DFT results

Q: What does derived from AMSET without the carriers' screening of phonons (r²SCAN's bands fitted to HSE06's, with spin-orbit coupling), and from the phonons' Boltzmann equation (r²SCAN+rVV10) give for Cu2MgSiTe4 in I-42m?
A: The peak figure of merit with holes at 600 K for the lattice scaled from 300 K is 0.449.

Q: What does derived from AMSET without the carriers' screening of phonons (r²SCAN's bands fitted to HSE06's, with spin-orbit coupling), and from the phonons' Boltzmann equation (r²SCAN+rVV10) give for Mg2HgZn2Se5 in I-4m2?
A: The peak figure of merit with holes at 600 K for the lattice scaled from 300 K is 0.248.